First-principles data

When germanium substituting for gallium together with added hydrogen near the amorphous HfO2/amorphous InGa3Zn2O8 interface (3.3 Å from interface 1 on the amorphous InGa3Zn2O8 side) is calculated with r²SCAN (remark: one site in one model; includes a wider rearrangement of the stack; not checked against measurements), the E_bind (> 0 if bound) relative to interstitial H 4.9 Å into amorphous InGa3Zn2O8, EF at VBM (a-InGa3Zn2O8) is -0.14 eV, the Eb(H) referenced to H interstitial 4.9 Å inside a-InGa3Zn2O8, bound > 0, EF = midgap of a-InGa3Zn2O8 is -0.14 eV and the binding energy (positive if bound) relative to interstitial H 4.9 Å into the amorphous InGa3Zn2O8, Fermi level at the CBM of amorphous InGa3Zn2O8 is -0.14 eV.